Simulation summary

* 4.4 O per nm² adsorbed on fully H-capped Ge(110) (one H on every topmost Ge), 1.36 nm² surface cell: r2SCAN+rVV10 (remark: this method missed its lab check on level shifts) HOMO level of the slab's upper half relative to vacuum -5.22 eV, conduction band minimum of the slab's upper half relative to vacuum -4.19 eV
* AlN(10-10) with 1.1 × 10¹⁴ OH cm⁻² replaced by Br, starting from one OH per top Al and one H per top N, 0.93 nm² surface cell: r2SCAN+rVV10 (remark: the starting surface has a lower form) HOMO level of the slab's upper half relative to vacuum -7.26 eV, conduction band minimum of the slab's upper half relative to vacuum -2.17 eV
* reconstructed hydroxylated tetragonal SrTiO3(001), SrO-terminated, with OH bridging two Sr and lattice OH, after adsorbing 3.3 HF per nm², 1.21 nm² surface cell: HSE06//r2SCAN+rVV10 HOMO level of the slab's upper half relative to vacuum -6.16 eV, conduction band minimum of the slab's upper half relative to vacuum -2.44 eV
* hydroxylated monoclinic ZrO2(001), with 7.5 bridging OH per nm², after replacing 3.7 OH per nm² by Cl, 1.07 nm² cell: HSE06//r2SCAN+rVV10 HOMO level of the slab's upper half relative to vacuum -8.21 eV, conduction band minimum of the slab's upper half relative to vacuum -3.19 eV
* rearranged form of fluorinated α-Al2O3(1-102), with terminal F and bridging F, after adsorbing 4.9 HF per nm², 1.22 nm² surface cell: r2SCAN+rVV10 (remark: a rebuilt layer, which a real surface needn't reach) HOMO level of the slab's upper half relative to vacuum -8.49 eV, conduction band minimum of the slab's upper half relative to vacuum -1.92 eV
* 4H polytype SiC(11-20), adsorbed Cl coverage 18.6 nm⁻² on the initially clean surface, 1.07 nm² surface cell: HSE06//r2SCAN+rVV10 (remark: a rebuilt layer, which a real surface needn't reach; r2SCAN+rVV10 missed its lab check on level shifts) HOMO level of the slab's upper half relative to vacuum -5.50 eV, conduction band minimum of the slab's upper half relative to vacuum -3.90 eV
* GaN(10-10) with 2.0 × 10¹⁴ NH2 cm⁻² replaced by Cl, starting from one NH2 per top Ga and one H per top N, 0.99 nm² surface cell: HSE06//r2SCAN+rVV10 HOMO level of the slab's upper half relative to vacuum -6.71 eV, conduction band minimum of the slab's upper half relative to vacuum -2.96 eV
* originally adsorbate-free Si(111) in the (2×2) adatom/rest-atom reconstruction, with 2.6 F nm⁻² added by adsorption, 1.53 nm² surface cell: HSE06//r2SCAN+rVV10 (remark: a rebuilt layer, which a real surface needn't reach; r2SCAN+rVV10 missed its lab check on level shifts) HOMO level of the slab's upper half relative to vacuum -5.34 eV, conduction band minimum of the slab's upper half relative to vacuum -4.43 eV
* α-quartz SiO2(10-10) with 7.6 vicinal silanols per nm², after replacing 2.3 OH per nm² by Cl, 1.31 nm² surface cell: HSE06//r2SCAN+rVV10 HOMO level of the slab's upper half relative to vacuum -9.14 eV, conduction band minimum of the slab's upper half relative to vacuum -1.18 eV
* HF-treated MoO3(010) (alpha phase, bare before treatment, 10.8 molecules adsorbed per nm²), 1.29 nm² surface cell: HSE06//r2SCAN+rVV10 (remark: a rebuilt layer, which a real surface needn't reach; the slab may be too thin) HOMO level of the slab's upper half relative to vacuum -9.15 eV, conduction band minimum of the slab's upper half relative to vacuum -5.51 eV
* initially clean diamond(100)-(2×1) with symmetric dimers after adsorption of 7.9 O atoms per nm², 1.01 nm² surface cell: r2SCAN+rVV10 (remark: a rebuilt layer, which a real surface needn't reach; r2SCAN+rVV10's magnetism here may be an artefact; this method missed its lab check on level shifts) HOMO level of the slab's upper half relative to vacuum -8.24 eV, conduction band minimum of the slab's upper half relative to vacuum -5.82 eV
* initially bare bixbyite Y2O3(111) surface after replacement of 3.1 O/nm² with Br (2 Br per O replaced), 1.94 nm² surface cell: HSE06//r2SCAN+rVV10 (remark: a rebuilt layer, which a real surface needn't reach) HOMO level of the slab's upper half relative to vacuum -7.93 eV, conduction band minimum of the slab's upper half relative to vacuum -2.79 eV